formula, space group, theory, result
Sc4As3S, Cmmm, HISS+SOC, density of states within about 0.2 eV of the Fermi level 0.184 states/eV per atom
MgTi4SnC2, P-6m2, PBEsol+DMFT, largest lasting moment of a d shell in the paramagnet 0.096 μB; largest instantaneous moment of a d shell 1.582 μB; mass enhancement of the quasiparticles 1.121